* Co2La2SiC (Immm): r²SCAN average QTAIM charge of La 1.44 e, average QTAIM charge of Co -0.43 e, average QTAIM charge of Si -0.62 e, average QTAIM charge of C -1.39 e
* SnCdAg2Se4 (I-42m): r2SCAN+rVV10 average QTAIM charge of Ag 0.32 e, average QTAIM charge of Cd 0.81 e, average QTAIM charge of Sn 1.28 e, average QTAIM charge of Se -0.69 e
* C6H10Cl2N2 (C2/c): r2SCAN+rVV10 average QTAIM charge of C 0.09 e, average QTAIM charge of H 0.33 e, average QTAIM charge of N -1.21 e, average QTAIM charge of Cl -0.74 e
* ZnSnP2O7 (P-1): r²SCAN average QTAIM charge of Zn 1.42 e, average QTAIM charge of Sn 1.54 e, average QTAIM charge of P 3.88 e, average QTAIM charge of O -1.53 e
* Pd3NiZrHf2As4 (Pm): r²SCAN average QTAIM charge of Hf 1.74 e, average QTAIM charge of Zr 1.64 e, average QTAIM charge of Ni -0.17 e, average QTAIM charge of Pd -0.48 e, average QTAIM charge of As -0.88 e
* PuFr4O5 (I4): r2SCAN+U average QTAIM charge of Fr 0.84 e, average QTAIM charge of Pu 2.52 e, average QTAIM charge of O -1.18 e
* C12H18Cl4N2 (P-1): r2SCAN+rVV10 average QTAIM charge of C 0.14 e, average QTAIM charge of H 0.10 e, average QTAIM charge of N -1.10 e, average QTAIM charge of Cl -0.33 e
* CuPt3Rh (P21/m): r²SCAN average QTAIM charge of Rh 0.18 e, average QTAIM charge of Pt -0.20 e, average QTAIM charge of Cu 0.43 e
* ScTiCu4GaAl (P4/mmm): r²SCAN average QTAIM charge of Sc 1.49 e, average QTAIM charge of Ti 1.36 e, average QTAIM charge of Cu -0.97 e, average QTAIM charge of Ga -0.26 e, average QTAIM charge of Al 1.29 e
* Sn4OF6 (P212121): r²SCAN average QTAIM charge of Sn 1.53 e, average QTAIM charge of O -1.30 e, average QTAIM charge of F -0.80 e
* Bi2Na2KCs3 (P3m1): r2SCAN+rVV10 average QTAIM charge of Cs 0.60 e, average QTAIM charge of K 0.72 e, average QTAIM charge of Na 0.74 e, average QTAIM charge of Bi -2.01 e
* YCoGa5 (P4/mmm): r²SCAN average QTAIM charge of Y 1.49 e, average QTAIM charge of Co -0.57 e, average QTAIM charge of Ga -0.18 e
* GaBr2 (R3c): r2SCAN+rVV10 average QTAIM charge of Ga 1.06 e, average QTAIM charge of Br -0.53 e
* Ag2LaAs2 (I4/mmm): r²SCAN average QTAIM charge of La 1.64 e, average QTAIM charge of Ag 0.01 e, average QTAIM charge of As -0.83 e
* RuIrSi2 (Cm): r²SCAN average QTAIM charge of Ru -0.68 e, average QTAIM charge of Ir -1.33 e, average QTAIM charge of Si 1.00 e
* AlMgGe (Pnma): r²SCAN average QTAIM charge of Mg 1.56 e, average QTAIM charge of Al 1.06 e, average QTAIM charge of Ge -2.63 e
* CaYIrAg (P4mm): r²SCAN average QTAIM charge of Ca 1.33 e, average QTAIM charge of Y 1.63 e, average QTAIM charge of Ir -1.88 e, average QTAIM charge of Ag -1.08 e
* GaLaCa (P63/mmc): r²SCAN average QTAIM charge of Ca 1.18 e, average QTAIM charge of La 1.03 e, average QTAIM charge of Ga -2.21 e
* W2Y2C3 (C2/m): r²SCAN average QTAIM charge of Y 1.73 e, average QTAIM charge of W 0.98 e, average QTAIM charge of C -1.81 e
* Ag6ZrHf (Pmm2): r²SCAN average QTAIM charge of Hf 1.68 e, average QTAIM charge of Zr 1.64 e, average QTAIM charge of Ag -0.55 e
* RhCa2 (C2/m): r²SCAN average QTAIM charge of Ca 1.17 e, average QTAIM charge of Rh -2.33 e
* Al2CaSb2O7 (R32): r²SCAN average QTAIM charge of Ca 1.69 e, average QTAIM charge of Al 2.56 e, average QTAIM charge of Sb 1.87 e, average QTAIM charge of O -1.51 e
* ZrNiRhAl (F-43m): r²SCAN average QTAIM charge of Zr 1.62 e, average QTAIM charge of Ni -0.88 e, average QTAIM charge of Rh -2.09 e, average QTAIM charge of Al 1.35 e
* In3ZnSc12 (P4/mmm): r²SCAN average QTAIM charge of Zn -2.34 e, average QTAIM charge of In -2.43 e
* Ba2SrPt2 (C2/m): r²SCAN average QTAIM charge of Ba 1.04 e, average QTAIM charge of Sr 1.19 e, average QTAIM charge of Pt -1.64 e
* Au5ZnAl2 (C2/c): r²SCAN average QTAIM charge of Au -0.86 e, average QTAIM charge of Zn 0.48 e, average QTAIM charge of Al 1.92 e
* MoNi6Zn (Pmm2): r²SCAN average QTAIM charge of Mo 0.75 e, average QTAIM charge of Ni -0.19 e, average QTAIM charge of Zn 0.36 e
* Bi3Sr4F17 (P1): r²SCAN average QTAIM charge of Sr 1.74 e, average QTAIM charge of Bi 2.28 e, average QTAIM charge of F -0.81 e
* RhTiP (P-62m): r²SCAN average QTAIM charge of Ti 1.51 e, average QTAIM charge of Rh -0.58 e, average QTAIM charge of P -0.93 e
* Ti5AmSr4O15 (C2/m): r2SCAN+U average QTAIM charge of Sr 1.63 e, average QTAIM charge of Am 1.82 e, average QTAIM charge of Ti 2.36 e, average QTAIM charge of O -1.34 e
* Ga4Rh2CoSc (R-3m): r²SCAN average QTAIM charge of Sc 1.55 e, average QTAIM charge of Co -0.11 e, average QTAIM charge of Rh -1.03 e, average QTAIM charge of Ga 0.16 e
* C9H15NO2 (P1): r2SCAN+rVV10 average QTAIM charge of C 0.32 e, average QTAIM charge of H 0.06 e, average QTAIM charge of O -1.24 e, average QTAIM charge of N -1.33 e